First-principles data

zircon-type GdVO4 | LDA | formation energy -3.31 eV per atom